DFT results

the second transition state in the aqueous cleavage of the Si-Si bond of SiH(OH)2-SiH3 (a cluster model of silicon) by OH⁻ (3 further explicit waters, etchant at 1 mol/L, associative path; at this point: Si-Si breaks) was studied in B3LYP-D4/C-PCM, where its Si-Si distance (bond to the leaving group) equals 2.683 Å and its magnitude of the imaginary frequency equals 107 cm-1.
Within r2SCAN+rVV10, w-GaN:B with B at 12.5% of cation sites (zero stress, one Ga₄₂B₆N₄₈ SQS supercell, coherent switching path through the planar layered-hexagonal structure) (remark: this method missed its lab check; real films switch at far lower fields) is found to have an intrinsic coercive field from the path's steepest slope (forward) of 37.3 MV/cm and an intrinsic coercive field from the path's steepest slope (backward) of 37.3 MV/cm.
the *Al(CH₃CH(CH₂)CH₃)3 + *ScBr₃ → *Al(CH₃CH(CH₂)CH₃)3Br + *ScBr₂ step over the Al–Sc-terminated Al₃Sc (111) facet was studied in harmonic transition-state theory on RPBE//rev-vdW-DF2 (remark: no saddle was found on the path), where its log10 of the forward rate constant in s⁻¹ (200 °C, per site at unit coverages) equals 2.3, its log10 of the forward rate constant in s⁻¹ (300 °C, per site at unit coverages) equals 4.3, its log10 of the forward rate constant in s⁻¹ (400 °C, per site at unit coverages) equals 5.7 and its log10 of the backward rate constant in s⁻¹ (300 °C, per site at unit coverages) equals 13.1.
Within CCSD(T)//ωB97X-D3(BJ), the Ir–Br bond in gas-phase IrBr (remark: not checked against measurements; includes a large, rough spin-orbit shift) is found to have a bond dissociation energy at 0 K of 2.99 eV.
The initial uptake of (cyclopentadienyl)tris(dimethylamido)hafnium with no inhibitor on bare Mo(110) versus amorphous SiO2 with 4.1 OH per nm² (precursor at 10 Pa) was studied in transition-state theory on r2SCAN+rVV10 (no better than guessing on published processes) (remark: this method missed its lab check on sticking probabilities; first steps on ideal surfaces, not a film's selectivity; one patch of a glass that a learned potential made; the slab has a lower form; this approach missed its lab check on selectivity; uptake on Mo(110) may be too high), where its log10 of the uptake rate on Mo(110) over that on SiO2 (150 °C) equals 0.0, its log10 of the uptake rate on Mo(110) over that on SiO2 (250 °C) equals 0.0 and its log10 of the uptake rate on Mo(110) over that on SiO2 (350 °C) equals 0.0.
A Cl atom (bonded to Si of the surface) of reacted SiH3Cl (split into SiH3 (on Si) and Cl (on Si)) on clean (100) surface of silicon with p(2×2) ordering of buckled dimers (θ = 0.85 nm⁻²) was studied in HSE06 ΔSCF on r2SCAN+rVV10 geometries (remark: not checked against measurements; other products may be lower), where its core-level Cl 2p3/2 binding-energy shift (relative to Cl bonded to Si in gaseous SiH3Cl) equals -2.27 eV.
An O atom (neighbours Ga at 1.89 Å (which has 3 O), Ga at 1.89 Å (4 O), Ga at 1.89 Å (3 O); 2.65 Å from the defect) at an O vacancy holding one H (charge 0; as H on metal; the missing O was bonded to 2 Ga and 1 Zn; nearest metals Zn at 1.9 Å, Ga at 2.0 Å, Ga at 2.5 Å, Ga at 2.7 Å and Ga at 3.2 Å) in amorphous Ga-Zn mixed oxide with a molar Ga-to-Zn ratio of 2:1 was studied in r2SCAN (remark: not checked against measurements; a learned potential made the glass; this form is never the stable one in HSE06), where its isotropic ¹⁷O hyperfine coupling equals -74.0 MHz, its principal ¹⁷O hyperfine value (smallest in size) equals -56.0 MHz, its principal ¹⁷O hyperfine value (middle in size) equals -57.0 MHz and its principal ¹⁷O hyperfine value (largest in size) equals -108 MHz.
Within transition-state theory on RPBE//r2SCAN+rVV10, the reaction O-Hf(C5H5)(NMe2)2* + O3 → O-Hf(NMe2)2(C5H5O3)* (oxidant's insertion; following O-H* + HfCp(NMe2)3 → O-Hf(C5H5)(NMe2)2* + HNMe2; the grafted Hf is bonded to two O of the surface) on m-HfO₂(1̄11) surface with mixed hydroxylation, 2.3 bridging and 2.3 terminal OH per nm² (A = 1.31 nm² per surface cell) (remark: not checked against measurements; a barrierless path may exist; one determinant describes ozone poorly) is found to have a log10 of the rate of crossing the barrier in s⁻¹ (from the gas at 1 Torr, per free site, 100 °C) of -5.1, a log10 of the rate of crossing the barrier in s⁻¹ (from the gas at 1 Torr, per free site, 200 °C) of -3.7, a log10 of the rate of crossing the barrier in s⁻¹ (from the gas at 1 Torr, per free site, 300 °C) of -2.7 and a log10 of the rate of crossing the barrier in s⁻¹ (from the gas at 1 Torr, per free site, 400 °C) of -2.0.
Within r2SCAN, an O atom (bonded to 4 In; 2.36 Å from the defect) at interstitial H (charge -1; as H on metal; nearest metals In at 1.8 Å, In at 2.0 Å, In at 2.2 Å, In at 3.0 Å and In at 3.4 Å) in In₂O₃ in the amorphous state (remark: such values missed their lab check; a learned potential made the glass; usually not the lowest form at this charge; includes a lasting rearrangement of the glass) is found to have a quadrupole coupling C_Q of ¹⁷O of -2.66 MHz and a field-gradient asymmetry η of 0.52.
surface-bound SiBrI₃ on silicon-terminated C54-TiSi₂(111) was studied in rev-vdW-DF2, where its shortest bond from adsorbate I to surface Ti equals 3.06 Å, its Br-Si bond length within the adsorbate equals 2.23 Å and its longest Si-I bond length within the adsorbate equals 2.56 Å.
Within r2SCAN, La on Si's site in a stack of amorphous SiO₂ between W(110) electrodes with 1.8 more O per nm² (3.0 Å from the electrode surface plane at interface 1, coordinated by 4 O, 8.8×10¹³ cm⁻²) (remark: one site in one model; the defect moves or rebonds away from this site; includes another atom's leaving its site; only its sign was checked against measurements) is found to have a shift of the electron barrier (positive if the effective work function rises) of -0.24 eV.
Within PBE0-D3(BJ)//ωB97X-D3(BJ), the gas-phase dissociative ionization e⁻ + Ti(vinyl)(OMe)3 → Ti(vinyl)(OMe)2⁺ (rearranged) + OCH3 + 2 e⁻ (remark: not checked against measurements) is found to have a thermochemical threshold energy at 0 K of 10.45 eV.
Within r2SCAN+SOC + Boltzmann transport with a constant mean free path, Hg₂Sr (P6/mmm) (geometry optimized at the r²SCAN level) (remark: the same calculation in r2SCAN missed its lab check; the lattice has imaginary phonons at 295 K in one or more functionals; a component's sign depends on the scattering that is assumed) is found to have an ordinary weak-field Hall coefficient at 295 K (negative if electron-like) (field along a) of -0.089 ×10⁻¹⁰ m³/C, an ordinary weak-field Hall coefficient at 295 K (negative if electron-like) (field along c) of 9.24 ×10⁻¹⁰ m³/C and an ordinary weak-field Hall coefficient at 295 K (negative if electron-like) (averaged over directions) of 3.02 ×10⁻¹⁰ m³/C.
Within LAK on r2SCAN geometries, an O atom (bonded to 2 In and 2 Zn; 3.68 Å from the defect) at an O vacancy holding one H (charge -1; as H on metal; the missing O was bonded to 2 In and 2 Zn; nearest metals Zn at 1.9 Å, In at 2.1 Å, In at 2.1 Å, Zn at 2.5 Å and In at 3.2 Å) in amorphous 5:1:6 indium-gallium-zinc oxide (remark: such values missed their lab check; a learned potential made the glass; it may ionize in a larger cell; metals trap two of the electrons, and in HSE06 such forms are almost never as stable as charge +1) is found to have a quadrupole coupling C_Q of ¹⁷O of 2.40 MHz.
Within B3LYP-D4/C-PCM, Si–N bond cleavage in the silicon oxynitride cluster model Si(OSiH₃)₃-NHSiH₃ by HF together with H₃O⁺ in aqueous solution (with 3 extra water molecules treated explicitly, 1 mol L⁻¹ preassembled etchant, via an associative pathway) (remark: this method missed its lab check; ωB97M-V's Si-N barriers are far below those from measured etch rates) is found to have a Gibbs energy rise at 25 °C (between the two points that set ωB97M-V's barrier) of 39.5 kJ/mol.
SiH₂Cl₂(ads) on clean Pt(111) (coverage 0.94 per nm², reacted: split into SiCl2 (on Pt) and 2 × H (on Pt), 2 Si-H bonds opened) was studied in r2SCAN+rVV10, where its nonlocal dispersion term of the adsorption energy equals -0.45 eV.
gaseous WOCl3(NHMe2) (name: trichloro(dimethylamine)oxotungsten) was studied in ωB97M-V//ωB97X-D3(BJ) (remark: not checked against measurements), where its adiabatic ionization energy equals 7.78 eV.
the perovskite compound RbTaO₃ (stress-free, space group Amm2) was studied in r2SCAN+rVV10 (remark: not checked against measurements; one mode may be slightly unstable), where its share of O in the valence band edge equals 0.99, its share of Ta in the conduction band edge equals 0.92 and its share of O in the conduction band edge equals 0.05.
Within RPBE-D3//r2SCAN+rVV10, MoF6 adsorbed on β-Si3N4(0001) with 6.0 OH and 6.0 NH per nm² (coverage 0.67 per nm², intact) (remark: not checked against measurements; the surface is metastable, as it has a lower form; a bond of the surface opens) is found to have an adsorption energy (negative if bound) of -0.03 eV.
Within transition-state theory on rev-vdW-DF2//r2SCAN+rVV10, the etch step (*O)3SiF + SF4(g) → (*O)2SiF2 + *OSF3 (SF4 breaking the Si-O back bond) on amorphous SiO2 with 4.1 OH per nm² (at the Si that starts bonded to F at 1.58, O at 1.60, O at 1.61 and O at 1.63 Å, whose 1.60 Å bond breaks, 1.45 nm² cell) (remark: r2SCAN+rVV10 missed its lab check on barriers; one patch of a glass that a learned potential made; one site of one small amorphous model; the reference surface relaxed to a lower form; the surface is metastable, as it has a lower form) is found to have a log10 of the rate of crossing the barrier in s⁻¹ (from the gas at 1 Torr, per free site, 25 °C) of -7.7, a log10 of the rate of crossing the barrier in s⁻¹ (from the gas at 1 Torr, per free site, 250 °C) of -4.2, a log10 of the rate of crossing the barrier in s⁻¹ (from the gas at 1 Torr, per free site, 600 °C) of -2.1, a log10 of the rate constant of crossing the barrier in s⁻¹ (from the adsorbed state, 25 °C) of -3.9, a log10 of the rate constant of crossing the barrier in s⁻¹ (from the adsorbed state, 250 °C) of 2.7 and a log10 of the rate constant of crossing the barrier in s⁻¹ (from the adsorbed state, 600 °C) of 6.2.
A Ga atom (neighbours O at 1.88, 1.91, 1.93, 2.01 and 2.02 Å; nearest metal Ga at 3.13 Å) in amorphous Ga-Zn mixed oxide with a molar Ga-to-Zn ratio of 1:1 (no defects, quench #2) was studied in r2SCAN (remark: not checked against measurements; a learned potential made the glass), where its initial-state Ga 1s binding-energy shift (relative to its element's mean in the defect-free film) equals -0.12 eV.
An In atom (neighbours O at 2.03, 2.12, 2.18 and 2.24 Å; H at 1.86 Å; nearest metal Zn at 2.83 Å; 1.86 Å from the defect) at an O vacancy holding one H (charge +1; as H on metal; the missing O was bonded to 4 In; nearest metals In at 1.9 Å, In at 2.2 Å, In at 2.5 Å, Zn at 2.9 Å and In at 2.9 Å) in amorphous In-Zn mixed oxide with a molar In-to-Zn ratio of 1:2 was studied in r2SCAN (remark: not checked against measurements; a learned potential made the glass; without the cell's charged background, about 0.2 eV higher per unit of positive charge; with the core hole its sign may differ), where its initial-state In 1s binding-energy shift (relative to its element's mean in the defect-free film) equals 0.35 eV and its initial-state In 1s binding-energy shift (relative to the same atom without the defect) equals 0.21 eV.
Within ωB97M-V/SMD//B3LYP-D4, the solution-phase Si-Si bond oxidation of Si(SiH₃)₂(OH)-SiH₃ (Si cluster model, oxidizer: H₂O₂, solvent: water) (1 further explicit water, etchant at 1 mol/L, multistep oxidation) (remark: this method missed its lab check) is found to have a Gibbs energy barrier at 25 °C (largest rise from the reactants or any minimum reached first) of 123.0 kJ/mol, a log10 of the Eyring rate per bond in s⁻¹ (25 °C, 1 mol/L of etchant) of -8.8 and a log10 of the second-order Eyring rate constant per bond in L mol⁻¹ s⁻¹ (25 °C, dilute limit) of -8.8.
the gas-phase ligand exchange Rh(acac)(cod) + Si2H6 → RhH(cod) + CH3C(O)CHC(CH3)OSiH2SiH3 (acac: acetylacetonate, cod: 1,5-cyclooctadiene) was studied in PBE0-D3(BJ)//ωB97X-D3(BJ) (remark: not checked against measurements; the saddle lies below the separated products), where its activation enthalpy at 298 K (from separated reactants, singlet path) equals 72.4 kJ/mol.
MoO₂Br adsorbed on the Mo(111) surface was studied in detailed balance with unit sticking on optB88-vdW//rev-vdW-DF2 (remark: the same calculation in rev-vdW-DF2 missed its lab check on binding energies), where its log10 of the desorption rate constant in s⁻¹ (200 °C) equals -53.6, its log10 of the desorption rate constant in s⁻¹ (300 °C) equals -40.9 and its log10 of the desorption rate constant in s⁻¹ (400 °C) equals -32.0.
Within r2SCAN with HSE06 band edges, a Ta-on-Y substitution in YAG (Al₅O₁₂Y₃) (Ia3̄d) (remark: such peaks were too low in GaN) is found to have an emission peak if radiative (hole capture at charge +1) of 2.66 eV.
Within r2SCAN, interstitial F at the (103)[010] symmetric tilt grain boundary in C11b MoSi₂ (one impurity atom per 0.99 nm²) (remark: not checked against measurements) is found to have a Rice-Wang change in the work of separation per solute atom (negative if embrittling) (solute at its most stable site on either fracture surface) of -4.70 eV, a change in the work of separation per area (solute at its most stable site on either fracture surface) of -0.76 J/m² and a free-surface segregation energy from an interstitial site in bulk MoSi2 (negative if bound) (solute at its most stable site on either fracture surface) of -6.32 eV.
the silicon nitride wet-etch step in which H2O cleaves the Si-N bond of the model cluster Si(NH₂)₂F-NHSiH₃ in aqueous solution (1 further explicit water, in pure water, associative path) was studied in ωB97M-V/C-PCM//B3LYP-D4 (remark: this method missed its lab check), where its Gibbs energy of the product complex relative to the separated reactants (25 °C) equals -53.4 kJ/mol.
The reaction [C5HF6O2]* + MoO2Cl2 → Cl* + [C5HF6O2]MoO2Cl at a full inhibitor layer of hexafluoroacetylacetone (enol) (bound by Hhfac + OH* → C5HO2F6* + H2O; 2.7 per nm²), less one molecule per cell, on OH-terminated amorphous Al₂O₃ (7.2 OH nm⁻²) (A = 1.11 nm² per cell) was studied in HSE06-D3(BJ)//r2SCAN+rVV10 (remark: not checked against measurements; from a constrained structure, not a true saddle; one patch of a glass that a learned potential made; the constraint may raise the top; the products lie above the transition state; the slab has a lower form), where its transition-state energy (relative to the separated reactants) equals 0.74 eV.
An O atom (bonded to 2 Ga and 1 Zn; 3.71 Å from the defect) at interstitial H (charge -1; as H on metal; nearest metals Zn at 1.6 Å, Ga at 1.8 Å, Zn at 2.8 Å, Zn at 2.9 Å and Ga at 2.9 Å) in amorphous 1:3:2 indium-gallium-zinc oxide was studied in r2SCAN (remark: such values missed their lab check; a learned potential made the glass; usually not the lowest form at this charge), where its quadrupole coupling C_Q of ¹⁷O equals 5.88 MHz and its field-gradient asymmetry η equals 0.77.
O-vacancy defect in low-density a-InGaZnO₄ (4.75 g cm⁻³) was studied in HSE06 (remark: a learned potential made the glass; not checked against measurements; the RPA puts such levels lower in energy), where its standard deviation over sites of the transition level (+2/0) equals 0.44 eV, its standard deviation over sites of the transition level (+2/0, after any downhill hop at each charge) equals 0.31 eV and its standard deviation over sites of the transition level (+2/0, with both charges kept at one site) equals 0.39 eV.
Within HSE06 on r2SCAN geometries, an O atom (bonded to 1 In and 3 Ga at 1.87 to 2.56 Å) in amorphous 1:4:1 indium-gallium-zinc oxide (no defects, quench #1) (remark: such values missed their lab check; a learned potential made the glass) is found to have a quadrupole coupling C_Q of ¹⁷O of -2.21 MHz.